## intermetallic HfCrFe2 (space group P4/mmm), under uniaxial strain of -3.6% in the [001] direction, other dimensions fixed
PET-MAD-S 1.6 (machine-learned potential) results
energy relative to the unstrained cell: 19.07 meV/atom
uniaxial stress, positive in tension: -12.91 GPa

## GaMo2C MAX phase, biaxial ε_∥ = +1.2%, (0001) plane
PET-OMAD-S (machine-learned potential) results
energy relative to the unstrained cell: 2.312 meV/atom
mean in-plane stress, positive in tension: 2.383 GPa

## Ti3Mo5N8 (space group Pmm2), +3% uniaxial strain along [001], other dimensions held
PET-MAD-S 1.6 (machine-learned potential) results
energy relative to the unstrained cell: 10.62 meV/atom
uniaxial stress, positive in tension: 11.36 GPa

## intermetallic TiMoAl6 (space group P4/mmm), [001] axis strained uniaxially by -1%
DFT-LDA results
remark: doubtful: it includes the strain energy of another functional's geometry
energy relative to the unstrained cell: -2.313 meV/atom

## SnSiGe2 (space group P31m), biaxial ε_∥ = -1.5%, (0001) plane
PET-OMat-S (machine-learned potential) results
energy relative to the unstrained cell: 4.946 meV/atom
mean in-plane stress, positive in tension: -2.061 GPa

## GeBi2Te4, free-standing 2D crystal, in-plane strain: +1%, biaxial
r2SCAN+SOC results
energy relative to the unstrained cell: 1.470 meV/atom
mean in-plane stress, positive in tension: 1.002 N/m

## Sn3Ge2Si (space group Cm), -2.4% uniaxial strain along [100]
PET-MAD-S 1.6 (machine-learned potential) results
energy relative to the unstrained cell: 4.205 meV/atom
uniaxial stress, positive in tension: -2.024 GPa

## Mo3WS7Te (space group P3m1), biaxial ε_∥ = +2%, (0001) plane
MACE-MPA-0+D3(BJ) (machine-learned potential) results
energy relative to the unstrained cell: 13.21 meV/atom
mean in-plane stress, positive in tension: 5.445 GPa

## Sn2GeSi (space group R3m), [0001] axis strained uniaxially by -1%
PET-OMAD-S (machine-learned potential) results
energy relative to the unstrained cell: 0.581 meV/atom
uniaxial stress, positive in tension: -0.686 GPa

## K2Sb2Al2O7 (space group P-3m1), +3.6% [1-100]/[0001] shear strain
PBE+D3 results
energy relative to the unstrained cell: 0.753 meV/atom
shear stress: 0.384 GPa

## intermetallic CoAgCu2Al6 (space group P3m1), under uniaxial strain of +1.6% in the [0001] direction, other dimensions fixed
SevenNet-l3i5 (machine-learned potential) results
energy relative to the unstrained cell: 1.625 meV/atom
uniaxial stress, positive in tension: 2.037 GPa

## GeSi15 (space group Amm2), biaxial ε_∥ = +1%, (010) plane
CHGNet 0.3.0 (machine-learned potential) results
energy relative to the unstrained cell: 1.243 meV/atom
mean in-plane stress, positive in tension: 0.956 GPa

## CdZnSeTe (space group P3m1), +2.4% uniaxial strain along [11-20]
DFT (PBE) results
energy relative to the unstrained cell: 2.223 meV/atom
uniaxial stress, positive in tension: 0.883 GPa

## omega-phase Ti, biaxial ε_∥ = +3%, (10-10) plane
MEAM (force field) results
energy relative to the unstrained cell: 15.59 meV/atom
mean in-plane stress, positive in tension: 4.850 GPa

## marcasite-type OsP2, [010] axis strained uniaxially by +1.6%
DFT (PBE) results
energy relative to the unstrained cell: 5.758 meV/atom
uniaxial stress, positive in tension: 7.662 GPa

## nickel silicide NiSi (space group Pmmn), biaxial ε_∥ = -0.75%, (001) plane
PET-OMat-S (machine-learned potential) results
energy relative to the unstrained cell: 1.250 meV/atom
mean in-plane stress, positive in tension: -2.326 GPa

## cadmium mercury telluride CdHg2Te3 (space group Imm2), biaxial ε_∥ = +1.2%, (001) plane
DFT (PBEsol) results
energy relative to the unstrained cell: 1.056 meV/atom
mean in-plane stress, positive in tension: 0.441 GPa

## hafnium titanium oxide HfTiO4 (space group P2_1/m), [010] axis strained uniaxially by +3.6%
SevenNet-l3i5+D3(BJ) (machine-learned potential) results
energy relative to the unstrained cell: 6.143 meV/atom
uniaxial stress, positive in tension: 4.888 GPa

## cadmium magnesium gallium oxide CdMgGa4O8 (space group F-43m), biaxial ε_∥ = -1%, (001) plane
SevenNet-0 (machine-learned potential) results
energy relative to the unstrained cell: 1.046 meV/atom
mean in-plane stress, positive in tension: -1.488 GPa

## SiGe (space group P-6m2), biaxial ε_∥ = +0.8%, (0001) plane
GFN1-xTB (tight binding) results
energy relative to the unstrained cell: 1.469 meV/atom
mean in-plane stress, positive in tension: 1.249 GPa

## T-CuLa2O4 (space group I4/mmm), [001] axis strained uniaxially by +2%
PET-MAD-S 1.6 (machine-learned potential) results
energy relative to the unstrained cell: 3.437 meV/atom
uniaxial stress, positive in tension: 4.122 GPa

## zinc cadmium oxide ZnCd3O4 (space group P-43m), biaxial ε_∥ = -0.5%, (111) plane
PET-OMat-S (machine-learned potential) results
energy relative to the unstrained cell: 0.396 meV/atom
mean in-plane stress, positive in tension: -0.786 GPa

## Ti2CuAl (space group Cmmm), +3.6% uniaxial strain along [100]
PET-OMat-S (machine-learned potential) results
energy relative to the unstrained cell: 2.265 meV/atom
uniaxial stress, positive in tension: 1.424 GPa

## YSc3AlN5 (space group Cm), -0.5% biaxial strain in the (010) plane
SCAN results
energy relative to the unstrained cell: 0.628 meV/atom
mean in-plane stress, positive in tension: -1.960 GPa

## In4Se3S, free-standing 2D crystal, in-plane strain: +1%, biaxial
DFT (PBE) results
energy relative to the unstrained cell: 1.336 meV/atom
mean in-plane stress, positive in tension: 0.619 N/m

## rocksalt NaF (space group Fm-3m), biaxial ε_∥ = +1%, (001) plane
r2SCAN meta-GGA results
energy relative to the unstrained cell: 0.777 meV/atom
mean in-plane stress, positive in tension: 1.282 GPa

## cinnabar-type HgO, +1.5% biaxial strain parallel to (0001), zero out-of-plane strain
PBE+D3(BJ) results
energy relative to the unstrained cell: 1.113 meV/atom
mean in-plane stress, positive in tension: 0.927 GPa

## Ta8CN7 (space group Pm), [100] axis strained uniaxially by -1.5%
PET-MAD-S 1.6 (machine-learned potential) results
energy relative to the unstrained cell: 2.313 meV/atom
uniaxial stress, positive in tension: -3.591 GPa

## intermetallic Ca3Pb (space group Pm-3m), biaxial ε_∥ = +1%, (110) plane
DFT (PBEsol) results
energy relative to the unstrained cell: 1.243 meV/atom
mean in-plane stress, positive in tension: 0.706 GPa

## tantalum arsenide TaAs (space group I4_1md), biaxial ε_∥ = -0.8%, (001) plane
DFT (PBEsol) results
energy relative to the unstrained cell: 2.216 meV/atom
mean in-plane stress, positive in tension: -2.694 GPa

## tin germanide Sn2Ge3 (space group R-3m), biaxial ε_∥ = -1.6%, (0001) plane
PET-OMat-S (machine-learned potential) results
energy relative to the unstrained cell: 5.106 meV/atom
mean in-plane stress, positive in tension: -1.806 GPa

## intermetallic Ag2CuSn (space group Pmm2), under uniaxial strain of +1% in the [001] direction, other dimensions fixed
PET-OMat-S (machine-learned potential) results
energy relative to the unstrained cell: 0.598 meV/atom
uniaxial stress, positive in tension: 0.958 GPa